DFT results

We ran PBEsol on the (1 1 0) surface of DyPtBi (space group F-43m, no. 216) (slab thickness = 4.7 Å) and found that its net magnetic moment is 1.6 μB/atom.

We ran PBE on Ti2MoWC2N2 (space group Pm) and found that its net magnetic moment is 0.2 μB/atom.